formula, symmetry, system, theory, remark, result
gaseous Ir(SiH3)(CO)4, -, name: tetracarbonyl(silyl)iridium, binary-encounter-Bethe (BEB) theory on G0W0 levels//ωB97X-D3(BJ), not checked against measurements, total electron-impact ionization cross section at 70 eV 21.8 Å²; total electron-impact ionization cross section at 100 eV 21.7 Å²; total electron-impact ionization cross section at 200 eV 17.9 Å²; total electron-impact ionization cross section at 500 eV 10.9 Å²; total electron-impact ionization cross section at 1000 eV 6.69 Å²
"Si(100)-(2×1), with one H on each dimer atom", -, "reaction Si-H* + Cu(hfac)2 → Si-Cu(hfac)* + Hhfac (ligand exchange on a hydrogen-ended surface), 1.18 nm² cell", RPBE//r2SCAN+rVV10, not checked against measurements, "reactant adsorption energy (negative if bound) 0.61 eV; overall reaction energy, from separated reactants to separated products 0.58 eV; reaction energy for the lowest-energy site found, between separated reactants and separated products 0.51 eV; pre-desorption reaction energy, from separated reactants to adsorbed products 0.94 eV; desorption energy E_des (gaseous product) -0.36 eV"
aqueous-phase Ti–O bond scission by HF + H₃O⁺ in the TiO₂ model cluster Ti(OH)₃-OTi(OH)₃, -, "pathway with the new ligand coordinating to the metal first, 3 additional explicit waters, preformed etchant complex at 1 mol/L", LC-ωPBE-D3(BJ)/SMD//B3LYP-D4, "this method missed its lab check; the change with temperature is unreliable; rough, as its top isn't a saddle; the metal has fewer neighbors than in many solids, so may react far more easily than its film; the metal may hold too few waters; ωB97M-V's barriers on metals are below measured ones; forms with a further bridge, which can be much lower, were left out", log10 of the per-bond transition state theory rate in s⁻¹ at 80 °C with 1 M preformed etchant complex 6.5
monoclinic zirconium(IV) oxide, P2₁/c, "substitutional Tc on the Zr site, net magnetization 2 μB (q = +1), 3 μB (q = 0)", DD-r2SCAN, "the host also self-traps holes; such barriers missed their lab check, and real ones can be far lower", "Marcus hole-capture barrier, q = 0 0.08 eV"
an O vacancy with added 2 F near the interface of amorphous HfO2 on amorphous Al2O3, -, 0.1 Å into the amorphous Al2O3 from interface 1, DFT-HSE06, one site in one model; includes a wider rearrangement of the stack; involves a charge at which the stack's own anions bond to each other; its depth differs with its charge; this method missed its lab check, thermodynamic charge-state transition energy (+2/0) measured from the valence band top of amorphous HfO₂ 1.35 eV
wolfram (W), Pm3̄n, "B–vacancy complex, lowest of the inequivalent W sites, B coordinated by 8 W, vacancy formation included, B referenced to α-rhombohedral B", RPBE on rescaled r2SCAN geometries, not checked against measurements, energy of solution ΔE_sol (ZPE not included) 2.29 eV
amorphous gallium zinc oxide with an atomic Ga:Zn ratio of 1:5, -, "Zn atom (bonded to 3 O and 1 H; to 4 O without the defect; 1.93 Å from the defect) at an O vacancy holding one H (charge +1; as H on metal; the missing O was bonded to 1 Ga and 3 Zn; nearest metals Ga at 1.8 Å, Zn at 2.0 Å, Zn at 2.5 Å, Zn at 2.7 Å and Ga at 3.2 Å)", DFT-r2SCAN, "not checked against measurements; a learned potential made the glass; without the cell's charged background, about 0.2 eV higher per unit of positive charge; with the core hole its sign may differ", Zn 1s XPS binding energy shift (initial-state approximation) referenced to the mean of all Zn sites in the defect-free film 0.96 eV; defect-induced initial-state shift in the Zn 1s binding energy of the same atom 0.56 eV
Ir (fcc) sigma-3 (112)[11̄0] symmetric tilt grain boundary containing Zn, -, 0.72 nm² per solute atom, DFT-r2SCAN, only its sign was checked against measurements, "ΔW_sep per solute atom (Rice-Wang), solute at the most stable site of either fracture surface, negative for embrittlement -1.06 eV; Δ(2γ_int), solute at its most stable site on either fracture surface -0.23 J/m^2"
Q³ α-cristobalite SiO₂(101) surface (4.9 SiOH nm⁻²), -, "band of the antisymmetric Si-O stretch of O bonded to two Si (one mode per cell) at the reacting site after the step O-H* + SiMe3(NC4H8) → O-SiMe2(NC4H8)* + CH4, cell area 1.6 nm²", DFT-PBEsol, not checked against measurements; the product may have lower forms, out-of-plane IR intensity per cell 200 km/mol
N in-diffusion saddle point at the (111)-oriented Mo surface, -, "N overlayer of 9.7 nm⁻² (5/cell), least-bound adatom between its lowest-energy sites at depth ≤ 2.15 Å and at 2.15–4.3 Å, the rest remaining on the surface", rev-vdW-DF2, "the layer reconstructs the surface, and other reconstructions may be lower; a whole plane shifted sideways, so it may depend on the slab's size; the saddle leads to a state with another adatom moved", height of N relative to the top atomic plane of the clean surface -1.89 angstrom; minimum N–Mo interatomic distance 1.97 angstrom; d(N–N) to the nearest other atom of the adlayer 2.96 angstrom; QTAIM charge of N -1.33 e
4H-carborundum, -, "substitutional vanadium on the Si site complexed with antisite C on the Si sublattice, 4H polytype, charge +1, Cs symmetry, local vibrational mode: the 6th highest of 6 found about its light atoms, mainly a stretch of C-C, in a phonon gap", DFT-r2SCAN, "the defect has a further local mode, which wasn't calculated", fractional contribution to the mode's kinetic energy from one C neighbor 1.67 Å from the defect C (top contributor of 2 such neighbors) 0.39; fractional contribution of the defect's carbon atom to the kinetic energy of the mode 0.27; E_kin(atom)/E_kin(mode) for one C at 1.66 Å from the defect C 0.07; E_kin(atom)/E_kin(mode) for one C at 1.68 Å from the defect C 0.03; E_kin(atom)/E_kin(mode) for C at 1.67 Å from the defect C (smaller ratio of 2 such atoms) 0.02; inclination to the c axis of the motion of the carbon atom in the defect 8 °
"gaseous AlC7H23N2Si2, the monomer of Al2(hmds)2(Me)2(NH2)2", -, "from the crystal with space group P21/c, 2 formula units per primitive cell, hypothetical packing copied from the Ga analogue", rev-vdW-DF2, -, μ 0.49 D; lowest harmonic frequency 28 1/cm
vanadium aluminium carbide (V₂AlC), P6₃/mmc, substitutional Y on the vanadium site, PBEsol on r2SCAN geometries, not checked against measurements, "Y impurity formation energy, referenced to bulk Y and bulk V 2.35 eV"
the reaction CHCCO* → CHC* + CO* on Rh(100), -, -, harmonic transition-state theory on rev-vdW-DF2, this method missed its lab check on barriers, "log10 k_f(200 °C) in s⁻¹ 9.2; log10 k_f(300 °C) in s⁻¹ 10.0; log10 k_f(400 °C) in s⁻¹ 10.5; 300 °C reverse rate constant per site at unit coverages, log10(k/s⁻¹) 0.5"
clean Cu₂O(111) surface, -, "C atom (in C5HF6O2; bonded to O and 2 C; one of 2 alike) of reacted hexafluoroacetylacetone (enol) (split into C5HF6O2 (on Cu) and H (on O)), surface coverage 0.81 nm⁻²", r2SCAN on r2SCAN+rVV10 geometries, "another termination may be more stable; the surface is metastable, as it has a lower form; includes a rearrangement of the slab; other products may be lower; less sure, as electrons probably drifted into a level that the hole pulls down", "net Bader charge of the core-ionized carbon atom, core-hole charge included -0.31 e; change in adsorbate Bader electron population from the ground state to the core-hole state (overestimates electron transfer) 0.72"
gaseous MoCl2, -, name: molybdenum dichloride, binary-encounter-Bethe (BEB) theory on G0W0 levels//ωB97X-D3(BJ), not checked against measurements, total electron-impact ionization cross section at 10 eV 0.154 Å²; total electron-impact ionization cross section at 12 eV 0.696 Å²; total electron-impact ionization cross section at 15 eV 2.79 Å²; total electron-impact ionization cross section at 20 eV 5.96 Å²; total electron-impact ionization cross section at 30 eV 9.73 Å²; total electron-impact ionization cross section at 50 eV 12.4 Å²